[r2SCAN] rhombohedral GeTe (germanium monotelluride) in R3m, #160, polar rhombohedral structure, in tension along [0001], other stresses relaxed: volume change at 1% tensile strain = 0.7 %, volume change at 2.5% tensile strain = 1.7 %, volume change at 5% tensile strain = 3.5 %, volume change at 6.2% tensile strain = 4.3 %, volume change at 6.9% tensile strain = 4.8 %, volume change at 7.5% tensile strain = 5.2 %
[r2SCAN] rhombohedral LiNbO3 (LN) in R3c, #161, LiNbO3-type structure, in shear on (0001) along [-1100], other stresses relaxed: volumetric strain at a shear strain of 18.9% = 4.7 %, volumetric strain at a shear strain of 21% = 6.4 %, volumetric strain at a shear strain of 24.5% = 9.4 %
[r2SCAN] hexagonal Si3N4 (trisilicon tetranitride) in P63/m, #176, β-Si3N4-type structure, in hydrostatic tension: engineering volume strain ε_V at a direction-averaged linear strain of 12% = 40.5 %, engineering volume strain ε_V at a direction-averaged linear strain of 13% = 44.3 %, engineering volume strain ε_V at a direction-averaged linear strain of 13.5% = 46.2 %
[r2SCAN] cubic Si (elemental silicon) in Fd-3m, #227, under a constant hydrostatic tension of 2 GPa, in shear on (111) along [11-2], other stresses relaxed, stress and strain counted from the hydrostatic state: volumetric strain at a shear strain of 21% = -1.4 %, volumetric strain at a shear strain of 24.5% = -2.0 %, volumetric strain at a shear strain of 28% = -2.8 %, volumetric strain at a shear strain of 31.5% = -3.6 %, volumetric strain at a shear strain of 35% = -4.5 %, volumetric strain at a shear strain of 38.5% = -5.5 %
[r2SCAN] cubic Ir (iridium) in Fm-3m, #225, in compression along [111], other stresses relaxed (remark: past the first instability in r2SCAN): ΔV/V_0 at a compressive strain of 10% = -4.0 %, ΔV/V_0 at a compressive strain of 12% = -3.9 %, ΔV/V_0 at a compressive strain of 14% = -3.0 %, ΔV/V_0 at a compressive strain of 14.5% = -2.7 %, ΔV/V_0 at a compressive strain of 16% = -1.4 %, ΔV/V_0 at a compressive strain of 18% = 6.7 %
[r2SCAN] cubic GaAs (gallium(III) arsenide) in F-43m, #216, in shear on (110) along [001], other stresses relaxed: volumetric strain at a shear strain of 1.4% = 0.0 %, volumetric strain at a shear strain of 3.5% = 0.0 %, volumetric strain at a shear strain of 7% = 0.1 %, volumetric strain at a shear strain of 10.5% = 0.3 %, volumetric strain at a shear strain of 14% = 0.6 %, volumetric strain at a shear strain of 17.5% = 1.0 %
[r2SCAN] cubic Nb (niobium metal) in Im-3m, #229, in shear on (112) along [-1-11], other stresses relaxed (remark: the structure may change to another form before the highest stress): volumetric strain at a shear strain of 14% = 0.6 %, volumetric strain at a shear strain of 17.5% = 0.8 %, volumetric strain at a shear strain of 21% = 1.2 %, volumetric strain at a shear strain of 22.8% = 1.3 %, volumetric strain at a shear strain of 24.5% = 1.5 %
[r2SCAN] TiN in Fm-3m, under a constant hydrostatic pressure of 8 GPa, in tension along [111], other stresses relaxed, stress and strain counted from the hydrostatic state (remark: past the first instability in r2SCAN): volume change at 35% tensile strain = 23.0 %, volume change at 37.5% tensile strain = 24.9 %, volume change at 40% tensile strain = 26.7 %, volume change at 42.5% tensile strain = 28.3 %, volume change at 45% tensile strain = 29.8 %, volume change at 47.5% tensile strain = 30.3 %
[r2SCAN] cubic C (carbon) in Fd-3m, #227, in tension along [221], other stresses relaxed: volume change at 1% tensile strain = 0.9 %, volume change at 2.5% tensile strain = 2.3 %, volume change at 5% tensile strain = 4.5 %, volume change at 7.5% tensile strain = 6.8 %, volume change at 10% tensile strain = 9.1 %, volume change at 12.5% tensile strain = 11.3 %
[r2SCAN] hexagonal GaN (gallium(III) nitride) in P63mc, #186, wurtzite structure, under a constant hydrostatic pressure of 8 GPa, in shear on (0001) along [1-100], other stresses relaxed, stress and strain counted from the hydrostatic state: volumetric strain at a shear strain of 21% = -1.1 %, volumetric strain at a shear strain of 24.5% = -1.7 %, volumetric strain at a shear strain of 28% = -2.3 %, volumetric strain at a shear strain of 31.5% = -2.9 %, volumetric strain at a shear strain of 35% = -3.6 %
[PBEsol] cubic Ni (nickel) in Fm-3m, #225, in shear on (001) along [100], other stresses relaxed: volumetric strain at a shear strain of 1.4% = 0.1 %, volumetric strain at a shear strain of 3.5% = 0.1 %, volumetric strain at a shear strain of 7% = 0.5 %, volumetric strain at a shear strain of 10.5% = 0.8 %, volumetric strain at a shear strain of 12.2% = 1.1 %, volumetric strain at a shear strain of 14% = 1.3 %
[r2SCAN] RuAl in Pm-3m, under a constant hydrostatic tension of 2 GPa, in tension along [111], other stresses relaxed, stress and strain counted from the hydrostatic state (remark: run without spin, though a magnetic state lies lower at the highest stress): volume change at 1% tensile strain = 0.5 %, volume change at 2.5% tensile strain = 1.2 %, volume change at 5% tensile strain = 2.5 %, volume change at 7.5% tensile strain = 3.7 %, volume change at 10% tensile strain = 4.8 %, volume change at 12.5% tensile strain = 5.9 %
[r2SCAN] cubic Al (aluminium) in Fm-3m, #225, in uniaxial strain normal to (110), lateral lattice held: volume change at 1.2% tensile strain = 1.2 %, volume change at 3% tensile strain = 3.0 %, volume change at 6% tensile strain = 6.0 %, volume change at 9% tensile strain = 9.0 %, volume change at 12% tensile strain = 12.0 %, volume change at 15% tensile strain = 15.0 %
[r2SCAN] W in Im-3m, in tension along [221], other stresses relaxed: volume change at 15% tensile strain = 6.5 %, volume change at 17.5% tensile strain = 7.7 %, volume change at 20% tensile strain = 8.9 %, volume change at 22.5% tensile strain = 10.1 %, volume change at 25% tensile strain = 11.3 %, volume change at 27.5% tensile strain = 12.2 %
[r2SCAN] cubic Au (gold) in Fm-3m, #225, in tension along [110], other stresses relaxed: volume change at 7.5% tensile strain = 0.6 %
[r2SCAN] cubic NiAl (nickel monoaluminide) in Pm-3m, #221, in tension along [111], other stresses relaxed: volume change at 1% tensile strain = 0.6 %, volume change at 2.5% tensile strain = 1.5 %, volume change at 5% tensile strain = 2.9 %, volume change at 7.5% tensile strain = 4.5 %, volume change at 10% tensile strain = 5.8 %, volume change at 12.5% tensile strain = 7.2 %
[r2SCAN] trigonal La2O3 (lanthanum(III) oxide) in P-3m1, #164, A-type structure, in tension along [10-10], other stresses relaxed: volume change at 1% tensile strain = 0.2 %, volume change at 2.5% tensile strain = 0.5 %, volume change at 5% tensile strain = 1.2 %, volume change at 7.5% tensile strain = 2.1 %, volume change at 10% tensile strain = 3.2 %, volume change at 12.5% tensile strain = 4.4 %
[r2SCAN] hexagonal Ru (ruthenium metal) in P63/mmc, #194, in compression along [0001], other stresses relaxed: ΔV/V_0 at a compressive strain of 0.8% = -0.4 %, ΔV/V_0 at a compressive strain of 2% = -1.0 %, ΔV/V_0 at a compressive strain of 4% = -1.9 %, ΔV/V_0 at a compressive strain of 6% = -2.6 %, ΔV/V_0 at a compressive strain of 8% = -2.9 %, ΔV/V_0 at a compressive strain of 10% = -3.0 %
[r2SCAN] hexagonal AlN (aluminium nitride) in P63mc, #186, wurtzite structure, in shear on (10-11) along [-12-10], other stresses relaxed: volumetric strain at a shear strain of 21% = -1.6 %, volumetric strain at a shear strain of 24.5% = -2.5 %, volumetric strain at a shear strain of 26.2% = -3.1 %, volumetric strain at a shear strain of 28% = -4.1 %
[r2SCAN] cubic Ta (tantalum metal) in Im-3m, #229, in shear on (123) along [11-1], other stresses relaxed: volumetric strain at a shear strain of 24.5% = 1.8 %, volumetric strain at a shear strain of 24.9% = 1.9 %, volumetric strain at a shear strain of 25.4% = 1.9 %, volumetric strain at a shear strain of 26.2% = 2.0 %
[r2SCAN] tetragonal MoSi2 (moly disilicide) in I4/mmm, #139, C11b structure, under a constant hydrostatic tension of 2 GPa, in shear on (110) along [1-11], other stresses relaxed, stress and strain counted from the hydrostatic state: volumetric strain at a shear strain of 21% = 2.6 %, volumetric strain at a shear strain of 24.5% = 3.5 %, volumetric strain at a shear strain of 28% = 4.5 %, volumetric strain at a shear strain of 31.5% = 5.4 %
[r2SCAN] SiO2 in P3121, α-quartz structure, in tension along [10-10], other stresses relaxed: volume change at 27.5% tensile strain = 5.9 %, volume change at 30% tensile strain = 6.2 %, volume change at 32.5% tensile strain = 6.5 %, volume change at 35% tensile strain = 6.9 %, volume change at 37.5% tensile strain = 7.2 %, volume change at 40% tensile strain = 7.6 %
[r2SCAN] hexagonal TaN (tantalum mononitride) in P-6m2, #187, WC-type structure, in biaxial tension in (0001), equal strains in the plane, free along its normal: volume strain ε_V at 0.8% in-plane biaxial strain = 1.3 %, volume strain ε_V at 2% in-plane biaxial strain = 3.3 %, volume strain ε_V at 4% in-plane biaxial strain = 6.8 %, volume strain ε_V at 6% in-plane biaxial strain = 10.4 %, volume strain ε_V at 8% in-plane biaxial strain = 14.1 %, volume strain ε_V at 10% in-plane biaxial strain = 17.9 %
[r2SCAN] hexagonal SiC (carborundum) in P63mc, #186, 4H polytype, in compression along [0001], other stresses relaxed: ΔV/V_0 at a compressive strain of 21.5% = -13.7 %, ΔV/V_0 at a compressive strain of 22% = -13.8 %
[r2SCAN] hexagonal ZnO (zinc(II) oxide) in P63mc, #186, wurtzite structure, in tension along [10-10], other stresses relaxed: volume change at 13.8% tensile strain = 1.6 %, volume change at 14.5% tensile strain = 1.3 %, volume change at 15% tensile strain = 0.7 %
[r2SCAN] Cu in Fm-3m, in compression along [111], other stresses relaxed: ΔV/V_0 at a compressive strain of 12% = -2.1 %
[r2SCAN] NiSi in Pnma, MnP-type structure, axes b < a < c, in shear on (010) along [100], other stresses relaxed: volumetric strain at a shear strain of 16.4% = 1.7 %, volumetric strain at a shear strain of 17.5% = 1.8 %, volumetric strain at a shear strain of 18.4% = 1.6 %, volumetric strain at a shear strain of 19.2% = -2.2 %, volumetric strain at a shear strain of 21% = -2.1 %
[r2SCAN] tetragonal TaAl3 (tantalum trialuminide) in I4/mmm, #139, D022 structure, in tension along [110], other stresses relaxed: volume change at 1% tensile strain = 0.7 %, volume change at 2.5% tensile strain = 1.8 %, volume change at 5% tensile strain = 3.6 %, volume change at 7.5% tensile strain = 5.4 %, volume change at 10% tensile strain = 7.1 %, volume change at 12.5% tensile strain = 8.8 %
[r2SCAN] cubic ZrN (zirconium mononitride) in Fm-3m, #225, in shear on (111) along [11-2], other stresses relaxed (remark: past the first instability in r2SCAN): volumetric strain at a shear strain of 28% = 6.3 %, volumetric strain at a shear strain of 31.5% = 7.8 %, volumetric strain at a shear strain of 35% = 9.5 %, volumetric strain at a shear strain of 38.5% = 11.6 %, volumetric strain at a shear strain of 42% = 13.8 %, volumetric strain at a shear strain of 45.5% = 16.4 %
[r2SCAN] cubic CoSi2 (cobalt disilicide) in Fm-3m, #225, fluorite-type structure, in compression along [100], other stresses relaxed: ΔV/V_0 at a compressive strain of 12% = -3.6 %
[r2SCAN] cubic Ge (germanium) in Fd-3m, #227, in tension along [210], other stresses relaxed: volume change at 15% tensile strain = 8.5 %, volume change at 17.5% tensile strain = 9.6 %, volume change at 20% tensile strain = 9.6 %, volume change at 22.5% tensile strain = 9.2 %, volume change at 25% tensile strain = 8.1 %, volume change at 27.5% tensile strain = 7.3 %
[r2SCAN] cubic Rh (metallic rhodium) in Fm-3m, #225, in biaxial tension in (110), equal strains in the plane, free along its normal (remark: run without spin, though a magnetic state lies lower at the highest stress; past the first instability in r2SCAN): volume strain ε_V at 10% in-plane biaxial strain = 15.7 %, volume strain ε_V at 12% in-plane biaxial strain = 19.0 %, volume strain ε_V at 14% in-plane biaxial strain = 22.1 %, volume strain ε_V at 16% in-plane biaxial strain = 25.1 %, volume strain ε_V at 18% in-plane biaxial strain = 27.8 %